Simulation summary

crystal; space group; system; method; remark; result
GeSi₆C; Pm, #6; (010) in-plane biaxial strain of +2%; DFT-LDA; doubtful; density of states within about 0.2 eV of the Fermi level 0.106 states/eV per atom
Sc₄YN₅; C2/m, #12; -; DFT (r2SCAN); -; lowest optical phonon at the zone centre (negative if imaginary) 179.3 cm⁻¹
Co₂CrSi; Fm3̄m, #225; -; AM05; -; calculated band gap 0.00 eV
ZnMgS₂; Cm, #8; -; DFT (PBE); -; volume 21.6 Å³/atom
HgBrI; P4̄m2, #115; -; PET-MAD-S 1.6+D3(BJ) (machine-learned potential); -; volume 36.4 Å³/atom
Hf₂CN; R3̄m, #166; -; DFT (PBEsol); -; "lattice constant a 3.222 Å; lattice constant c 31.49 Å; density 13.48 g/cm³; mean distance to the nearest neighbour 2.255 Å; shortest distance from C to its first shell of neighbours 2.247 Å; longest distance from C to its first shell of neighbours 2.301 Å"
TiSnBa₂O₆; P4/mmm, #123; (110) in-plane biaxial strain of +0.5%; rigid-ion Morse (force field); -; "energy relative to the unstrained cell 0.680 meV/atom; mean in-plane stress, positive in tension 1.608 GPa"
Al₄B₄Sb₅As₃; P3m1, #156; -; hybrid DFT (HSE06); -; calculated band gap 0.00 eV
GeInSbS₄; R3m, #160; -; DFT-LDA; -; volume 21.0 Å³/atom
1T-titanium diselenide; P3̄m1, #164; (0001) in-plane biaxial strain of +1%; r2SCAN+D3(BJ); -; lowest optical phonon at the zone centre (negative if imaginary) 140.9 cm⁻¹
Ni₅Lu; P6/mmm, #191; +2% [11̄00] uniaxial strain; DFT (PBEsol); -; "density of states within about 0.2 eV of the Fermi level 1.171 states/eV per atom; spin polarisation near the Fermi level -18.53 %; largest spin moment on one atom 0.302 μB"
manganese titanate (MnTiO₃); R3c, #161; -; DFT (PBEsol); doubtful; hole mass (harmonic mean over directions) 4.332 m_e
TaLi₃Te₄; Pm3̄m, #221; -; PET-OMat-S (machine-learned potential); -; volume 26.4 Å³/atom
Eu2STe; P4/mmm; -; PBEsol+U; -; calculated band gap 0.20 eV
alpha-MgH2; P42/mnm; -; hybrid DFT (HSE06); -; calculated band gap 4.84 eV
Ga₂CS; R3m, #160; -1% [0001] uniaxial strain; DFT (PBE); -; mean electron mass 0.32 m_e
ZrSr₄O₆; R3̄c, #167; -; rigid-ion Morse (force field); -; "shear modulus (Hill average) 33.13 GPa; Young's modulus (Hill average) 86.41 GPa; elastic constant C11 102.5 GPa; elastic constant C12 59.64 GPa; elastic constant C13 43.66 GPa; elastic constant C33 170.7 GPa"
SnMgO₂; P2₁/m, #11; -; DFT (PBEsol); -; volume 15.9 Å³/atom
AlBN₂; P6̄m2, #187; -; vdW-DF-cx; -; calculated band gap 1.99 eV
SnSi₃; P4̄m2, #115; +1.5% [110] uniaxial strain; DFT (PBE); -; mean transverse strain -0.413 %
Ti₂WHfO₈; Cmm2, #35; -; SCAN; -; largest spin moment on one atom 0.874 μB
ScLaSb₂O₆; R3m, #160; -; hybrid DFT (HSE06); -; calculated smallest direct gap 4.699 eV
In₅B₃N₈; Cmm2, #35; -; HSE06@PBE; -; calculated smallest direct gap 1.384 eV
boron nitride (BN); Fmm2, #42; -; DFT (PBEsol); -; mean electron mass 0.48 m_e